r²SCAN predicts that MgAu2Ga2 in P63/mmc has a permittivity at 633 nm (ε1) of -17 and a permittivity at 633 nm (ε2) of 17.